First-principles data

EAM (force field) predicts that TiCoCuNi in F-43m has a lowest ω_opt(Γ) (< 0 if imaginary) of 191.9 1/cm.

PET-MAD-S 1.6 (machine-learned potential) predicts that Au2Pb3 in P63/mmc (-0.5% biaxial strain in the (0001) plane) has a cell volume per atom of 27.2 Å3/atom.

r2SCAN+D3(BJ) predicts that C6N6O3 in P21 (+0.75% biaxial strain in the (001) plane) has a calculated lowest direct band-gap energy E_dir of 3.064 eV.

DFT (r2SCAN) gives B2NSb in P3m1 (remark: doubtful: it includes the strain energy of another functional's geometry) a formation enthalpy of 0.79 eV atom⁻¹.

hybrid DFT (HSE06) predicts that HfZr7C4N in R3m has a calculated electronic band gap of 0.00 eV.

DFT (r2SCAN) gives Nb2Ru5Al in Pmmm a formation enthalpy of -0.30 eV atom⁻¹.

r2SCAN+D3(BJ) gives beta-PbO a B0 of 28 GPa. When PbO (Pbcm) is measured, the bulk modulus is 23 GPa (massicot (β-PbO), 298 K, isothermal).

PET-OMAD-S (machine-learned potential) predicts that HfZr3Sb2P2 in P3m1 has a formation enthalpy of -1.19 eV atom⁻¹.